Computed values

1. monoclinic HfO2 (P21/c), Si on Hf's site next to interstitial O, charge +1, spin 1/2, about C1 symmetry, nucleus: Hf with 7 O at 2.05 to 2.21 Å, 2.98 Å from the atom with the most spin: DFT-HSE06 (remark: the isotropic part lacks core polarization) principal ¹⁷⁷Hf hyperfine value (smallest in size) 5.51 MHz, principal ¹⁷⁷Hf hyperfine value (middle in size) 5.85 MHz, principal ¹⁷⁷Hf hyperfine value (largest in size) 10.8 MHz
2. ordered Hf0.5Zr0.5O2 (Pc, monoclinic), complex formed by an oxygen vacancy and aluminum replacing hafnium, polar orthorhombic phase, Hf and Zr in alternate (001) planes, charge 0, spin 1/2, on the O site with 2 Hf and 2 Zr at a mean 2.19 Å, about C1 symmetry, nucleus: Hf with 6 O at 2.03 to 2.21 Å, with the most spin: DFT-HSE06 (remark: hardly checked against measurements for such a metal; the isotropic part lacks core polarization) principal ¹⁷⁷Hf hyperfine value (smallest in size) 112 MHz, principal ¹⁷⁷Hf hyperfine value (middle in size) 119 MHz, principal ¹⁷⁷Hf hyperfine value (largest in size) 146 MHz